Computed values

* an isolated pair of neutral Al and Sn atoms, lowest electronic state found, head-on collision, by centre-of-mass energy: scalar-relativistic LDA (remark: not checked against measurements) minimum interatomic separation R_min in a collision at 1 eV 1.881 angstrom, minimum interatomic separation R_min in a collision at 3 eV 1.771 angstrom, minimum interatomic separation R_min in a collision at 10 eV 1.560 angstrom, minimum interatomic separation R_min in a collision at 30 eV 1.298 angstrom, minimum interatomic separation R_min in a collision at 100 eV 1.012 angstrom, minimum interatomic separation R_min in a collision at 300 eV 0.780 angstrom
* an isolated pair of neutral Pd and Bi atoms, lowest electronic state found, head-on collision, by centre-of-mass energy: scalar-relativistic CCSD(T) (remark: not checked against measurements; lacks spin-orbit coupling, which matters here) minimum interatomic separation R_min in a collision at 1 eV 2.029 angstrom, minimum interatomic separation R_min in a collision at 3 eV 1.926 angstrom, minimum interatomic separation R_min in a collision at 10 eV 1.753 angstrom, minimum interatomic separation R_min in a collision at 30 eV 1.540 angstrom, minimum interatomic separation R_min in a collision at 100 eV 1.275 angstrom
* pair of neutral V and Rb atoms in vacuum, lowest-lying state found, central collision (b = 0), energy in the centre-of-mass frame: scalar-relativistic LDA (remark: not checked against measurements) minimum interatomic separation R_min in a collision at 1000 eV 0.564 angstrom, minimum interatomic separation R_min in a collision at 3000 eV 0.3893 angstrom
* pair of neutral Ne and Os atoms in vacuum, lowest-lying state found, central collision (b = 0), energy in the centre-of-mass frame: scalar-relativistic PBE0 (remark: not checked against measurements) minimum interatomic separation R_min in a collision at 300 eV 0.725 angstrom, minimum interatomic separation R_min in a collision at 1000 eV 0.517 angstrom, minimum interatomic separation R_min in a collision at 3000 eV 0.3542 angstrom
* an isolated pair of neutral As and Re atoms, lowest electronic state found, head-on collision, by centre-of-mass energy: scalar-relativistic r2SCAN (remark: not checked against measurements) minimum interatomic separation R_min in a collision at 1000 eV 0.670 angstrom, minimum interatomic separation R_min in a collision at 3000 eV 0.4964 angstrom
* pair of neutral P and Sn atoms in vacuum, lowest-lying state found, central collision (b = 0), energy in the centre-of-mass frame: scalar-relativistic ωB97M-V (remark: not checked against measurements) minimum interatomic separation R_min in a collision at 1000 eV 0.561 angstrom, minimum interatomic separation R_min in a collision at 3000 eV 0.3792 angstrom
* pair of neutral Na and Cl atoms in vacuum, lowest-lying state found, central collision (b = 0), energy in the centre-of-mass frame: scalar-relativistic CCSD(T) (remark: not checked against measurements) minimum interatomic separation R_min in a collision at 1000 eV 0.383 angstrom, minimum interatomic separation R_min in a collision at 3000 eV 0.2337 angstrom
* pair of neutral K and Tc atoms in vacuum, lowest-lying state found, central collision (b = 0), energy in the centre-of-mass frame: scalar-relativistic Hartree-Fock (remark: not checked against measurements) minimum interatomic separation R_min in a collision at 3 eV 2.212 angstrom, minimum interatomic separation R_min in a collision at 10 eV 1.727 angstrom, minimum interatomic separation R_min in a collision at 30 eV 1.384 angstrom, minimum interatomic separation R_min in a collision at 100 eV 1.056 angstrom, minimum interatomic separation R_min in a collision at 300 eV 0.811 angstrom, minimum interatomic separation R_min in a collision at 1000 eV 0.569 angstrom
* pair of neutral Ni and Cs atoms in vacuum, lowest-lying state found, central collision (b = 0), energy in the centre-of-mass frame: scalar-relativistic LDA (remark: not checked against measurements) minimum interatomic separation R_min in a collision at 1 eV 1.756 angstrom, minimum interatomic separation R_min in a collision at 3 eV 1.678 angstrom, minimum interatomic separation R_min in a collision at 10 eV 1.524 angstrom, minimum interatomic separation R_min in a collision at 30 eV 1.326 angstrom, minimum interatomic separation R_min in a collision at 100 eV 1.081 angstrom, minimum interatomic separation R_min in a collision at 300 eV 0.865 angstrom
* an isolated pair of neutral N and Sc atoms, lowest electronic state found, head-on collision, by centre-of-mass energy: scalar-relativistic LDA (remark: not checked against measurements) minimum interatomic separation R_min in a collision at 3000 eV 0.2086 angstrom
* an isolated pair of neutral S and La atoms, lowest electronic state found, head-on collision, by centre-of-mass energy: scalar-relativistic ωB97M-V (remark: not checked against measurements) minimum interatomic separation R_min in a collision at 1 eV 1.775 angstrom, minimum interatomic separation R_min in a collision at 3 eV 1.723 angstrom, minimum interatomic separation R_min in a collision at 10 eV 1.595 angstrom, minimum interatomic separation R_min in a collision at 30 eV 1.399 angstrom, minimum interatomic separation R_min in a collision at 100 eV 1.121 angstrom, minimum interatomic separation R_min in a collision at 300 eV 0.838 angstrom
* pair of neutral Be and Ge atoms in vacuum, lowest-lying state found, central collision (b = 0), energy in the centre-of-mass frame: scalar-relativistic r2SCAN (remark: not checked against measurements) minimum interatomic separation R_min in a collision at 1 eV 1.598 angstrom, minimum interatomic separation R_min in a collision at 3 eV 1.486 angstrom, minimum interatomic separation R_min in a collision at 10 eV 1.254 angstrom, minimum interatomic separation R_min in a collision at 30 eV 0.974 angstrom, minimum interatomic separation R_min in a collision at 100 eV 0.698 angstrom, minimum interatomic separation R_min in a collision at 300 eV 0.4982 angstrom
* pair of neutral Sr and Cs atoms in vacuum, lowest-lying state found, central collision (b = 0), energy in the centre-of-mass frame: scalar-relativistic LDA (remark: not checked against measurements) minimum interatomic separation R_min in a collision at 1000 eV 0.703 angstrom, minimum interatomic separation R_min in a collision at 3000 eV 0.4971 angstrom
* pair of neutral Os and Pb atoms in vacuum, lowest-lying state found, central collision (b = 0), energy in the centre-of-mass frame: scalar-relativistic Hartree-Fock (remark: not checked against measurements) minimum interatomic separation R_min in a collision at 300 eV 1.046 angstrom, minimum interatomic separation R_min in a collision at 1000 eV 0.793 angstrom, minimum interatomic separation R_min in a collision at 3000 eV 0.597 angstrom
* pair of neutral S and Tl atoms in vacuum, lowest-lying state found, central collision (b = 0), energy in the centre-of-mass frame: scalar-relativistic ωB97M-V (remark: not checked against measurements) minimum interatomic separation R_min in a collision at 300 eV 0.848 angstrom, minimum interatomic separation R_min in a collision at 1000 eV 0.609 angstrom, minimum interatomic separation R_min in a collision at 3000 eV 0.4257 angstrom
* an isolated pair of neutral Mg and Se atoms, lowest electronic state found, head-on collision, by centre-of-mass energy: scalar-relativistic ωB97M-V (remark: not checked against measurements) minimum interatomic separation R_min in a collision at 1000 eV 0.4678 angstrom, minimum interatomic separation R_min in a collision at 3000 eV 0.3088 angstrom
* pair of neutral Br and La atoms in vacuum, lowest-lying state found, central collision (b = 0), energy in the centre-of-mass frame: scalar-relativistic CCSD(T) (remark: not checked against measurements) minimum interatomic separation R_min in a collision at 1 eV 2.014 angstrom, minimum interatomic separation R_min in a collision at 3 eV 1.943 angstrom, minimum interatomic separation R_min in a collision at 10 eV 1.782 angstrom, minimum interatomic separation R_min in a collision at 30 eV 1.553 angstrom, minimum interatomic separation R_min in a collision at 100 eV 1.241 angstrom, minimum interatomic separation R_min in a collision at 300 eV 0.948 angstrom
* pair of neutral Ar and Fe atoms in vacuum, lowest-lying state found, central collision (b = 0), energy in the centre-of-mass frame: scalar-relativistic LDA (remark: not checked against measurements) minimum interatomic separation R_min in a collision at 1000 eV 0.4822 angstrom, minimum interatomic separation R_min in a collision at 3000 eV 0.3236 angstrom
* pair of neutral Ag and Ba atoms in vacuum, lowest-lying state found, central collision (b = 0), energy in the centre-of-mass frame: scalar-relativistic CCSD(T) (remark: not checked against measurements) minimum interatomic separation R_min in a collision at 1 eV 2.243 angstrom, minimum interatomic separation R_min in a collision at 3 eV 2.067 angstrom, minimum interatomic separation R_min in a collision at 100 eV 1.234 angstrom, minimum interatomic separation R_min in a collision at 300 eV 0.991 angstrom, minimum interatomic separation R_min in a collision at 1000 eV 0.731 angstrom, minimum interatomic separation R_min in a collision at 3000 eV 0.528 angstrom
* an isolated pair of neutral He and Cs atoms, lowest electronic state found, head-on collision, by centre-of-mass energy: scalar-relativistic CCSD(T) (remark: not checked against measurements) minimum interatomic separation R_min in a collision at 1 eV 2.110 angstrom, minimum interatomic separation R_min in a collision at 3 eV 1.770 angstrom, minimum interatomic separation R_min in a collision at 10 eV 1.386 angstrom, minimum interatomic separation R_min in a collision at 30 eV 1.032 angstrom, minimum interatomic separation R_min in a collision at 100 eV 0.721 angstrom, minimum interatomic separation R_min in a collision at 300 eV 0.4888 angstrom
* pair of neutral Mg and Ar atoms in vacuum, lowest-lying state found, central collision (b = 0), energy in the centre-of-mass frame: scalar-relativistic LDA (remark: not checked against measurements) minimum interatomic separation R_min in a collision at 1000 eV 0.408 angstrom, minimum interatomic separation R_min in a collision at 3000 eV 0.2463 angstrom
* pair of neutral Li and S atoms in vacuum, lowest-lying state found, central collision (b = 0), energy in the centre-of-mass frame: scalar-relativistic CCSD(T) (remark: not checked against measurements) minimum interatomic separation R_min in a collision at 1 eV 1.442 angstrom, minimum interatomic separation R_min in a collision at 3 eV 1.341 angstrom, minimum interatomic separation R_min in a collision at 10 eV 1.133 angstrom, minimum interatomic separation R_min in a collision at 30 eV 0.849 angstrom, minimum interatomic separation R_min in a collision at 100 eV 0.585 angstrom, minimum interatomic separation R_min in a collision at 300 eV 0.3985 angstrom
* an isolated pair of neutral Na and Ca atoms, lowest electronic state found, head-on collision, by centre-of-mass energy: scalar-relativistic PBE0 (remark: not checked against measurements) minimum interatomic separation R_min in a collision at 1000 eV 0.406 angstrom, minimum interatomic separation R_min in a collision at 3000 eV 0.2467 angstrom
* pair of neutral Fe and Pb atoms in vacuum, lowest-lying state found, central collision (b = 0), energy in the centre-of-mass frame: scalar-relativistic ωB97M-V (remark: not checked against measurements) minimum interatomic separation R_min in a collision at 300 eV 0.897 angstrom, minimum interatomic separation R_min in a collision at 1000 eV 0.661 angstrom, minimum interatomic separation R_min in a collision at 3000 eV 0.4819 angstrom
* pair of neutral S and Cl atoms in vacuum, lowest-lying state found, central collision (b = 0), energy in the centre-of-mass frame: scalar-relativistic ωB97M-V (remark: not checked against measurements) minimum interatomic separation R_min in a collision at 1 eV 1.552 angstrom, minimum interatomic separation R_min in a collision at 3 eV 1.490 angstrom, minimum interatomic separation R_min in a collision at 10 eV 1.359 angstrom, minimum interatomic separation R_min in a collision at 30 eV 1.180 angstrom, minimum interatomic separation R_min in a collision at 100 eV 0.937 angstrom, minimum interatomic separation R_min in a collision at 300 eV 0.667 angstrom
* an isolated pair of neutral Li and Fe atoms, lowest electronic state found, head-on collision, by centre-of-mass energy: scalar-relativistic LDA (remark: not checked against measurements) minimum interatomic separation R_min in a collision at 1000 eV 0.2589 angstrom, minimum interatomic separation R_min in a collision at 3000 eV 0.149 angstrom
* pair of neutral K and Co atoms in vacuum, lowest-lying state found, central collision (b = 0), energy in the centre-of-mass frame: scalar-relativistic ωB97M-V (remark: not checked against measurements) minimum interatomic separation R_min in a collision at 1 eV 1.951 angstrom, minimum interatomic separation R_min in a collision at 3 eV 1.706 angstrom, minimum interatomic separation R_min in a collision at 10 eV 1.413 angstrom, minimum interatomic separation R_min in a collision at 30 eV 1.165 angstrom, minimum interatomic separation R_min in a collision at 100 eV 0.900 angstrom, minimum interatomic separation R_min in a collision at 300 eV 0.693 angstrom
* an isolated pair of neutral Al and Ar atoms, lowest electronic state found, head-on collision, by centre-of-mass energy: scalar-relativistic ωB97M-V (remark: not checked against measurements) minimum interatomic separation R_min in a collision at 1000 eV 0.4201 angstrom, minimum interatomic separation R_min in a collision at 3000 eV 0.2546 angstrom
* pair of neutral Al and Au atoms in vacuum, lowest-lying state found, central collision (b = 0), energy in the centre-of-mass frame: scalar-relativistic ωB97M-V (remark: not checked against measurements) minimum interatomic separation R_min in a collision at 1000 eV 0.568 angstrom, minimum interatomic separation R_min in a collision at 3000 eV 0.3952 angstrom
* pair of neutral Si and Pb atoms in vacuum, lowest-lying state found, central collision (b = 0), energy in the centre-of-mass frame: scalar-relativistic ωB97M-V (remark: not checked against measurements; lacks spin-orbit coupling, which matters here) minimum interatomic separation R_min in a collision at 1 eV 1.902 angstrom, minimum interatomic separation R_min in a collision at 3 eV 1.793 angstrom, minimum interatomic separation R_min in a collision at 10 eV 1.593 angstrom, minimum interatomic separation R_min in a collision at 30 eV 1.354 angstrom, minimum interatomic separation R_min in a collision at 100 eV 1.072 angstrom
* pair of neutral Sr and Tl atoms in vacuum, lowest-lying state found, central collision (b = 0), energy in the centre-of-mass frame: scalar-relativistic CCSD(T) (remark: not checked against measurements) minimum interatomic separation R_min in a collision at 300 eV 0.981 angstrom, minimum interatomic separation R_min in a collision at 1000 eV 0.730 angstrom, minimum interatomic separation R_min in a collision at 3000 eV 0.529 angstrom
* pair of neutral Na and Ir atoms in vacuum, lowest-lying state found, central collision (b = 0), energy in the centre-of-mass frame: scalar-relativistic CCSD(T) (remark: not checked against measurements) minimum interatomic separation R_min in a collision at 300 eV 0.758 angstrom, minimum interatomic separation R_min in a collision at 1000 eV 0.536 angstrom